* Rh(CH3)(PF3)2 adsorbed on Rh(100): rev-vdW-DF2 (remark: a bond is so stretched that an adsorbate may be little more than its pieces) longest F–P bond in the adsorbed species 1.60 angstrom, d(Rh–P) in the adsorbate 2.16 angstrom